We ran r2SCAN on FeInO3 (R32) and found that its shear modulus G is 72 GPa and its Young's modulus of elasticity is 192 GPa.
We ran HSEsol on GdFeO3-type barium zirconium sulfide and found that its volume is 24.3 Å3/atom.
We ran r2SCAN+rVV10 on ZnGaSe2 (Pm) and found that its heat of formation is -0.64 eV atom⁻¹.
We ran r2SCAN+rVV10 on Cs2MnSe4V (P4222) and found that its volume is 31.9 Å3/atom.